Simulation summary

| Compound | System | Method | Remark | Net s spin on the atom (in its PAW sphere) [electrons] | Net p spin on the atom (in its PAW sphere) [electrons] | Net d spin on the atom (in its PAW sphere) [electrons] |
|---|---|---|---|---|---|---|
| amorphous indium-zinc oxide (1:5 In:Zn) | In atom (neighbours O at 2.03, 2.12, 2.14 and 2.21 Å; nearest metal Zn at 3.01 Å; 1.99 Å from the defect) with the most spin in its sphere at an O vacancy (charge +1; the missing O was bonded to 1 In and 3 Zn; nearest metals Zn at 2.0 Å, In at 2.0 Å, Zn at 2.3 Å, Zn at 2.4 Å and Zn at 3.6 Å) | LAK on r2SCAN geometries | a learned potential made the glass; this form is never the stable one in HSE06 | 0.034 | 0.045 | 0.008 |
| amorphous indium-gallium oxide (1:5 In:Ga) | Ga atom (neighbours O at 1.81, 1.85 and 1.88 Å; nearest metal Ga at 2.99 Å; 1.68 Å from the defect) with the most spin in its sphere at an O vacancy (charge +1; the missing O was bonded to 1 In and 2 Ga; nearest metals Ga at 1.6 Å, Ga at 1.7 Å, In at 2.6 Å, Ga at 3.3 Å and In at 3.7 Å) | r2SCAN | a learned potential made the glass; this form is never the stable one in HSE06 | 0.096 | 0.111 | 0.005 |